- tetragonal NaLu2TaO4F4 (space group I-4): DFT-HSE06 calculated energy band gap 7.11 eV
- tetragonal SrMnSb2 (space group P4/nmm): DFT-r2SCAN calculated energy band gap 0.00 eV
- monoclinic BaS2O3 (space group P2_1/m): r2SCAN+rVV10 calculated energy band gap 4.22 eV
- trigonal LuThO2N (space group P3m1): DFT-HSE06 calculated energy band gap 4.50 eV
- Tl3In3Se2S4 (space group R-3m): DFT-HSE06 calculated energy band gap 0.90 eV
- monoclinic NaMnPd2O6 (space group C2/m): r2SCAN+U calculated energy band gap 0.96 eV
- tetragonal PbAl2Te4 (space group I422): DD-r2SCANH with spin-orbit coupling calculated energy band gap 0.76 eV
- NdPbSb3 (space group Aem2): r2SCAN+rVV10 (remark: 4f levels left out) calculated energy band gap 0.00 eV
- trigonal LiZnCrF6 (space group P312): r2SCAN+U calculated energy band gap 4.06 eV
- Mn2TaMoO6 (space group P21/c): r2SCAN+U calculated energy band gap 2.66 eV
- orthorhombic KCu2TaS4 (space group Ama2): DFT-r2SCAN calculated energy band gap 2.22 eV
- hexagonal CaCd(CO3)2 (space group P-6): DFT-HSE06 calculated energy band gap 4.70 eV
- Lu2N2(CN2)3 (space group P6/mmm): r2SCAN+D3 calculated energy band gap 3.31 eV
- K5Ag3O4 (space group Fmm2): DFT-HSE06 calculated energy band gap 2.85 eV
- monoclinic MnSb2S4 (space group C2/m): DFT-r2SCAN calculated energy band gap 1.28 eV [expt.: MnSb2S4 (phase not stated): band gap = 1.0 eV (600 to 750 K, thermal gap, electrical conductivity)]
- orthorhombic PbSiN2 (space group Pna2_1): DFT-HSE06 calculated energy band gap 2.03 eV